IrAsS [Pca2_1] | r2SCAN+rVV10 | formation energy -0.72 eV per atom
Y4Rh3PtSbTe3 [R3m] | r2SCAN+rVV10 | formation energy -1.25 eV per atom
Y2BaTe3 [P-3m1] | r2SCAN+rVV10 | formation energy -1.72 eV per atom
KGeB6 [Cmce] | r2SCAN meta-GGA | formation energy 0.10 eV per atom
La2SbTe3 [P-4m2] | r2SCAN+rVV10 | formation energy -1.57 eV per atom
Mo6V2Ti [P-31m] | revTPSS | formation energy -0.11 eV per atom
HgGe2O5 [Pbam] | HSE06 hybrid DFT | formation energy -1.28 eV per atom
Ag4AsSe4Cl [I-4] | r2SCAN meta-GGA | formation energy -0.23 eV per atom
parawollastonite-type cadmium metasilicate | r2SCAN+rVV10 | formation energy -2.40 eV per atom; vs expt.: formation enthalpy = -1189 kJ/mol (monoclinic, 298 K)
PtHfTe4 [P21/m] | vdW-DF3-opt2 | formation energy -0.54 eV per atom
Hf2Si3 [Pmmn] | r2SCAN+rVV10 | formation energy -0.70 eV per atom
Sn2Ru4TiZr [P4/mmm] | r2SCAN+rVV10 | formation energy -0.67 eV per atom